r2SCAN + transition-state theory predicts that H interstitial in amorphous In-Ga-Zn-O (In:Ga:Zn = 1:1:4) (156-atom model no. 6) (remark: a learned potential made the glass; the activation energy is too high, to judge by measurements) has an activation energy of the defect diffusion coefficient, charge +1, 100–400 °C of 1.15 eV and a log10 of the frequency factor D0 for diffusion in cm²/s, charge +1, 100–400 °C of -0.8.